First-principles data

compound; space group; case; method; remark; result; experiment
phi-AgIn2; I4/mcm; -1% biaxial strain in the (001) plane; r²SCAN; -; theoretical VBM–CBM gap 0.00 eV; unstrained AgIn2 (C16, I4/mcm): band gap = 0 eV (a metal, no gap)
Ti2RuNiAl2; P-6m2; -; PBEsol; -; bulk modulus K 161 GPa; -
CaCdO2; P3121; -; PBEsol; -; volume 16.0 A^3/atom; -
PbSnTe3Zn; Imm2, #44; -; PBEsol; without LO-TO splitting; highest optical phonon frequency at Γ 126 1/cm; -
BIn3N2P2; P-4m2, #115; -; MACE-MPA-0 (machine-learned potential); -; lowest ω_opt(Γ) (< 0 if imaginary) 61.00 1/cm; -
Cd2Hg3Te5; R3m, #160; -; HISS; -; "theoretical smallest direct gap 0.741 eV; hole eff. mass (directional harmonic avg.) 0.124 m₀"; -
K2NaO9Ta3; P-3m1, #164; -; HSE06; -; "lattice parameter a 5.617 Å; c lattice constant 6.875 Å; ρ_calc 6.966 g/cm3; mean nearest-neighbor separation 2.148 Å"; -
Li2S2ScSe2Tl; P1, #1; uniaxial [010] strain of -0.75%; HSE06; -; theoretical VBM–CBM gap 2.53 eV; -